Calculated properties

DFT (r2SCAN) run on an O vacancy with added 2 H near the interface of SiO2 on the polar faces of 4H-SiC, 0.9 Å into the amorphous SiO2 from interface 1, the Si face, (0001), of 4H-SiC against SiO2 (remark: one site in one model; not checked against measurements) finished: binding energy (positive if bound) relative to 2 separate atoms of interstitial H 4.1 Å into the amorphous SiO2 (Fermi level at mid-gap of 4H-SiC) = 2.62 eV, binding energy (positive if bound) relative to 2 separate atoms of interstitial H 4.1 Å into the amorphous SiO2 (Fermi level at the CBM of 4H-SiC) = 2.37 eV